Calculated properties

formula & space group & case & theory & net magnetic moment μ [μB/atom] \\
\hline
Fe$_2$RhNi & P4/mmm, tetragonal & -1.5% uniaxial strain along [001] & DFT-PBE & 1.9 \\
TaReS2Se2 & P3m1 & - & vdW-DF-C09 & 0.0 \\
BaNi2As2O8 & R-3 & - & DFT-PBEsol & 0.0 \\
RuNbO$_4$ & Cmmm, orthorhombic & - & DFT-PBE & 0.2 \\